c-In2O3, zinc–zirconium defect pair (Zn_In–Zr_In), charge +1, spin 1/2, on the In site with 6 O at a mean 2.19 Å and the In site with 6 O at a mean 2.19 Å, about C1 symmetry, nucleus: In with 6 O at 2.15 to 2.19 Å, 2.17 Å from the atom with the most spin
functional: HSE06
remark: the isotropic part lacks core polarization
A(¹¹⁵In) principal value (smallest in magnitude): -109 MHz
indium-115 hyperfine tensor eigenvalue with the second-largest absolute value: -112 MHz
principal ¹¹⁵In hyperfine coupling constant of largest magnitude: -120 MHz

zinc-blende InP [F-43m], P on In's site next to P on In's site, charge -1, spin 1/2, about C1 symmetry, nucleus: In with 4 P at 2.54 to 2.66 Å, 4.39 Å from the atom with the most spin
functional: HSE06
remark: this charge is never the stable one; the isotropic part lacks core polarization
A(¹¹⁵In) principal value (smallest in magnitude): 264 MHz
indium-115 hyperfine tensor eigenvalue with the second-largest absolute value: 271 MHz
principal ¹¹⁵In hyperfine coupling constant of largest magnitude: 293 MHz